Computed values

CH$_3$CH$_2$O on Co(0001)
functional: rev-vdW-DF2
Bader charge on the adsorbate (net): -0.54 e
work function change upon adsorption at one adsorbate per 0.85 nm²: -0.76 eV
highest unscaled harmonic adsorbate frequency ω$_{max}$: 3010 cm⁻¹

cubic ReO3 (Pm-3m), r2SCAN structure
functional: r²SCAN
ballistic conductance per unit area across the (001) plane: 0.495 ×10¹⁵ S/m²
ballistic conductance per unit area across the (110) plane: 0.588 ×10¹⁵ S/m²
ballistic conductance per unit area across the (111) plane: 0.618 ×10¹⁵ S/m²

pyrrolidine adsorbed on α-cristobalite SiO2(101) with 4.9 single silanols per nm², coverage 0.61 × 10¹⁴ cm⁻², molecular state
functional: rev-vdW-DF2//r2SCAN+rVV10
remark: the same calculation in r2SCAN+rVV10 missed its lab check
E$_{ad}$ (negative values indicate attraction to the surface): -0.99 eV

amorphous In-Ga-Zn oxide (In:Ga:Zn = 1:2:1), O atom (bonded to 2 Ga and 1 Zn; 3.83 Å from the defect) at interstitial H (charge +1; as a hydroxyl; nearest metals Ga at 2.3 Å, Zn at 2.4 Å, Ga at 2.5 Å, Zn at 2.7 Å and Ga at 2.9 Å)
functional: LAK on r2SCAN geometries
remark: such values missed their lab check; a learned potential made the glass; the sign means little, as η is near 1
nuclear quadrupole coupling constant C_Q of ¹⁷O: 2.28 MHz

corundum-type Ga$_2$O$_3$, Hf substituting for Ga (Hf$_{\mathrm{Ga}}$), charge state +1, free-carrier scattering neglected, defect concentration 1 × 10²⁰ cm⁻³
functional: PBEsol (partly with r2SCAN force constants) + T-matrix and Boltzmann transport
remark: the same calculation in r2SCAN missed its lab check on dopants that give free carriers; the defect's scattering is probably a little low
in-plane (⊥ c) lattice thermal conductivity at room temperature: 12.7 W/(m K)
lattice thermal conductivity along the c axis at room temperature: 13.2 W/(m K)

BaTiO$_3$ (perovskite, 8 f.u. cell, 5 Sn in place of Ti), one quasi-random cell, stress-free, space group Amm2, pseudocubic axes a ≤ b ≤ c, single domain at 0 K and fixed strain
functional: r2SCAN+rVV10 with PBEsol's Born charges and ε∞
remark: not checked against measurements
dielectric constant along a between fields of ±1 MV/cm: 26.3
ΔP$_a$ at E = 1 MV/cm: 2.24 μC/cm2
stored energy density ∫E dP from 0 to 1 MV/cm along a: 1.12 J/cm³

Sc$_3$RhC$_4$ (Immm), r2SCAN-optimized geometry with lattice parameters a < b < c
functional: r2SCAN + Boltzmann transport with a constant mean free path
remark: not checked against measurements; the lattice has imaginary phonons at 295 K in one or more functionals
three-axis-averaged transverse orbital Δρ/ρ(0) at Bℓ = 100 T nm (ℓ the mean free path): 0.67 %
three-axis-averaged transverse orbital Δρ/ρ(0) at Bℓ = 1000 T nm (ℓ the mean free path): 27 %
longitudinal orbital MR (three-axis average, field × mean free path = 100 T nm): 0.17 %
longitudinal orbital MR (three-axis average, field × mean free path = 1000 T nm): 4.2 %

(CH₃)₂NNH₂(ads) on NH-precovered Rh(111) with a NH areal density of 7.9 × 10^14 cm⁻², lateral cell area: 1.01 nm²
functional: rev-vdW-DF2
remark: this method missed its lab check on clean surfaces; it binds differently on the clean surface
change in adsorption energy relative to the clean surface (positive = weaker binding): 1.05 eV

gaseous SnMe, name: methyltin
functional: B2GP-PLYP-D3(BJ)//ωB97X-D3(BJ)
remark: not checked against measurements
vertical IP: 6.74 eV
IE_ad: 6.72 eV
EA_vert: 0.79 eV
adiabatic electron affinity E$_{ea}$: 0.84 eV
E(neutral) − E(anion) at the anion's equilibrium geometry: 0.86 eV

N + P system (two neutral atoms in free space), positive sign corresponds to δ+ on P, lowest electronic state obtained
functional: scalar-relativistic r2SCAN
dipole moment μ at an interatomic distance of 0.35 Å: -3.47 D
dipole moment μ at an interatomic distance of 0.4 Å: -3.54 D
dipole moment μ at an interatomic distance of 0.45 Å: -3.51 D
dipole moment μ at an interatomic distance of 0.5 Å: -3.43 D
dipole moment μ at an interatomic distance of 0.6 Å: -3.23 D
dipole moment μ at an interatomic distance of 0.7 Å: -2.94 D

decomposition of surface-bound CH$_3$C(C)CHC(C)CH$_3$ to surface-bound CH$_3$C(C)CHC(C)CH$_2$ and H on Ru(0001) with 3.9 coadsorbed O atoms per nm², 1.02 nm² surface supercell
functional: r2SCAN+rVV10//rev-vdW-DF2
remark: not checked against measurements
reaction energy E$_{rxn}$, non-interacting separate adsorbates: 0.45 eV

Mo/Si-terminated A15 Mo3Si(100) with a flat, clean surface, primitive in-plane cell
functional: r²SCAN
remark: not checked against measurements
interband share of electron reflection: 0.37

amorphous multicomponent oxide with In, Ga and Zn cations in a mole ratio of 2:3:1, Ga atom (with a share of the trapped electrons; neighbours O at 1.86, 1.92 and 1.94 Å; nearest metal In at 2.70 Å; 3.41 Å from the defect) at interstitial H (charge -1; as a hydroxyl; nearest metals Zn at 2.5 Å, Ga at 2.6 Å, In at 2.8 Å, In at 2.9 Å and In at 3.0 Å)
functional: LAK ΔSCF on r2SCAN geometries
remark: not checked against measurements; a learned potential made the glass; metals trap two of the electrons, and in HSE06 such forms are almost never as stable as charge +1; includes a lasting rearrangement of the glass; without the cell's charged background, about 0.2 eV higher per unit of positive charge
Ga 2p XPS binding energy shift vs. the mean over Ga atoms in the defect-free film: -0.76 eV

Ta-doped 2H-MoSe$_2$ (P63/mmc) with 4.17% of Mo sites substituted (6.7×10²⁰ cm⁻³), bulk layered material, ordered neutral dopants, lattice constants fixed at pristine r2SCAN+rVV10 values, SOC neglected
functional: TASK on r2SCAN+rVV10 geometries
remark: the same calculation in HSE06 missed its lab check
optical m* (undoped host, RBA, same hole density p): 0.949 m_e
unscreened plasma frequency ħω_p (rigid-band model of the undoped host, same hole density): 0.989 eV

bare InP(001)(2×4) mixed-dimer surface, reaction AsH3(g) → AsH2* + H* (dissociative adsorption; AsH2 goes to the In atom and H to the P atom) at the two atoms of one dimer (bare In and bare P), surface cell area 2.77 nm²
functional: RPBE//r2SCAN+rVV10
remark: not checked against measurements
ΔE$_{ads}$ before reaction (negative if bound): 0.03 eV
reaction energy ΔE, separated reactants → product: -0.69 eV

slab model of the orthorhombic Pca21 Hf$_{0.5}$Zr$_{0.5}$O$_2$ (101) surface (free-standing, 8 cation layers), P$_s$ along c, interleaved Hf and Zr atomic layers, H⁺(ads) on the negative surface and OH⁻(ads) on the positive, 2 each per 37 Å² cell
functional: r2SCAN+rVV10
remark: not checked against measurements; it may have no barrier to the lower form; only metastable
average bond length in cation layer 7 from the positive polar surface: 2.119 angstrom
average bond length in cation layer 8 from the positive polar surface: 2.061 angstrom

elementary step Al(CH$_3$)ClF* → AlClF* + CH$_3$* on RhAl(110) with mixed Al/Rh termination
functional: optB88-vdW//rev-vdW-DF2
remark: the same calculation in rev-vdW-DF2 missed its lab check
E$_{TS}$ − E$_{IS}$, with the adsorbed reactant as initial state: 0.34 eV
transition-state energy relative to the gas-phase reactant: -1.58 eV

intermediate in the aqueous cleavage of the Si-O bond of Si(CH3)3-OSiH3 (a cluster model of a low-k organosilicate) by water (helped by ethylenediamine), 3 further explicit waters, etchant at 1 mol/L, associative path; at this point: adduct
functional: B3LYP-D4/C-PCM
Si-O bond distance (bond to the leaving group): 1.917 angstrom

gas-phase reaction Ti(N(CH3)2)2Cl2 → Ti(CH3NCH2)(N(CH3)2)Cl2 + H
functional: ωB97M(2)//PBE0-D3(BJ)
remark: not checked against measurements
molar reaction enthalpy at 298 K: 342.3 kJ mol⁻¹

gaseous Ga(NCO), name: (isocyanato)gallium
functional: binary-encounter-Bethe (BEB) theory on Hartree-Fock orbitals with an ωB97M-V threshold
remark: not checked against measurements
peak total electron-impact ionisation cross-section: 7.07 Å²
energy of the electron-impact ionisation cross-section maximum: 85 eV

amorphous InGaZnO4 of low density (4.75 g/cm³), In atom (with a share of the trapped electrons; neighbours O at 2.12, 2.15, 2.18 and 2.32 Å; nearest metal Ga at 2.81 Å; 1.89 Å from the defect) at an O vacancy (charge 0; the missing O was bonded to 1 In and 2 Ga; nearest metals Ga at 1.5 Å, In at 1.9 Å, Ga at 2.7 Å, Zn at 3.2 Å and Zn at 3.3 Å)
functional: r²SCAN
remark: such values missed their lab check, which had only other elements; a learned potential made the glass
indium-115 quadrupolar coupling C_Q: 150 MHz
asymmetry η$_Q$ of the quadrupole coupling tensor: 0.18

Be + Cl system (two neutral atoms in free space), most stable electronic state found, E = 0 for the dissociated atoms
functional: scalar-relativistic Hartree-Fock
remark: not checked against measurements
interaction energy at a separation of 0.7 Å: 85.64 eV
interaction energy at a separation of 0.8 Å: 57.62 eV
interaction energy at a separation of 0.9 Å: 37.77 eV
interaction energy at a separation of 1 Å: 23.34 eV
interaction energy at a separation of 1.1 Å: 13.28 eV
interaction energy at a separation of 1.2 Å: 6.556 eV

hydroxylated monoclinic ZrO$_2$(-111) surface (4.5 bridging OH/nm²), surface Zr atom (bonded to 7 O; 2.0 Å below the surface's top heavy atom; one of 6 alike)
functional: HSE06 ΔSCF on r2SCAN+rVV10 geometries
remark: its lab check passed, but had no case like this; its calibration, in a metal, may not carry over; less sure for a transition metal in a compound
Zr 3d5/2 ionization potential (IP, relative to vacuum, aligned to one experimental line): 186.27 eV

•Si≡O_3 centre near the polar-face 4H-SiC/SiO$_2$ interface, 4.6 Å into the amorphous SiO2 from interface 1, the Si face, (0001), of 4H-SiC against SiO2, total charge 0, reaction: Si-H + HCl → Si-Cl + H2
functional: HISS
remark: one path at one site in one model; an end point may not be fully relaxed; not checked against measurements
E$_{TS}$ − E$_{IS}$: 1.82 eV

the aqueous cleavage of the Si-N bond of Si(OPO(OH)2)(OH)2-NHSiH3 (a cluster model of nitride in phosphoric acid) by acid hydrolysis with H3O⁺, 3 further explicit waters, etchant at 1 mol/L, associative path
functional: PBE0-D3(BJ)/SMD//B3LYP-D4
remark: this method missed its lab check; ωB97M-V's Si-N barriers are far below those from measured etch rates
Gibbs energy of activation at 25 °C taken as the largest increase from the reactants or any preceding minimum: 20.8 kJ mol⁻¹
log10 of the reaction rate per bond in 1/s from the Eyring equation at 25 °C with 1 M etchant: 9.1

loss of one H⁺ and 2 H$_2$O from [Pb(C$_3$H$_4$N$_2$)(H$_2$O)$_5$]²⁺ to give [Pb(C$_3$H$_4$N$_2$)(OH)(H$_2$O)$_2$]⁺ in aqueous solution, ligand, in any protonation state: pyrazole
functional: r2SCAN-D4/SMD//B3LYP-D4 with 12 explicit outer waters
remark: the same calculation in ωB97M-V/SMD missed its lab check; the method's mean absolute error on like measurements is 2.6 log units
acid dissociation constant (pKa) at 25 °C: 5.0

an isolated pair of neutral B and Kr atoms, lowest electronic state found, classical scattering by the repulsive part of the potential, by centre-of-mass energy
functional: scalar-relativistic LDA
remark: not checked against measurements
diffusion cross-section Q⁽¹⁾ at E = 100 eV: 2.49 Å²
diffusion cross-section Q⁽¹⁾ at E = 300 eV: 1.30 Å²
diffusion cross-section Q⁽¹⁾ at E = 1000 eV: 0.566 Å²
diffusion cross-section Q⁽¹⁾ at E = 3000 eV: 0.228 Å²

SiC (P6$_3$mc), slip by 1/3[-1100] on the (0001) plane, 4H polytype, glide-set slip, ε$_{xx}$ = ε$_{yy}$ = +2% (x, y in the slip plane, tension positive)
functional: PBEsol on r2SCAN geometries
remark: not checked against measurements
unstable stacking fault energy γ$_{usf}$ with relaxation only normal to the slip plane: 2688 mJ/m²
generalized stacking fault energy (GSFE) at the end of the slip path, relaxed only normal to the fault plane: 19.3 mJ/m²

gas-phase reaction GeCl3(OMe) → GeHCl3 + HCHO
functional: r2SCAN-D4//PBE0-D3(BJ)
remark: not checked against measurements
H$_{TS}$ − H$_{reactants}$ at 298 K, single step: 276.7 kJ mol⁻¹

Al(C$_2$H$_5$)$_2$* dissociation to Al(C$_2$H$_5$)* + C$_2$H$_5$* on Al$_3$Ta(110)-Al
functional: harmonic transition-state theory on RPBE//rev-vdW-DF2
remark: no saddle was found on the path
base-10 logarithm of the forward reaction rate constant in s⁻¹ at 200 °C: 11.7
base-10 logarithm of the forward reaction rate constant in s⁻¹ at 300 °C: 12.0
base-10 logarithm of the forward reaction rate constant in s⁻¹ at 400 °C: 12.2
log10(k$_{rev}$/s⁻¹) at 300 °C, per site at unit coverages: 12.9

a-InZnO (In:Zn = 2:1), O atom (bonded to 3 In and 1 Zn; 3.31 Å from the defect) at interstitial H (charge -1; as a hydroxyl; nearest metals Zn at 2.2 Å, In at 2.6 Å, Zn at 2.9 Å, In at 3.1 Å and In at 3.1 Å)
functional: r²SCAN
remark: not checked against measurements; a learned potential made the glass; the structure isn't a minimum in HSE06; it may ionize in a larger cell; metals trap two of the electrons, and in HSE06 such forms are almost never as stable as charge +1; includes a lasting rearrangement of the glass; without the cell's charged background, about 0.2 eV higher per unit of positive charge; with the core hole its sign may differ
initial-state ΔBE(O 1s) vs. the O mean in the defect-free film: 0.04 eV
initial-state O 1s core-level binding energy shift relative to the same atom in the defect-free structure: -0.24 eV

gaseous Zr(OMe)3(SMe), name: (methanethiolato)trimethoxozirconium
functional: binary-encounter-Bethe (BEB) theory on Hartree-Fock orbitals with an ωB97M-V threshold
remark: not checked against measurements; Hartree-Fock's electronic state may differ from DFT's
Maxwellian electron-impact ionization rate coefficient at T$_e$ = 2 eV: 7.1e-16 m³/s
Maxwellian electron-impact ionization rate coefficient at T$_e$ = 3 eV: 5e-15 m³/s
Maxwellian electron-impact ionization rate coefficient at T$_e$ = 5 eV: 3.1e-14 m³/s
Maxwellian electron-impact ionization rate coefficient at T$_e$ = 10 eV: 1.6e-13 m³/s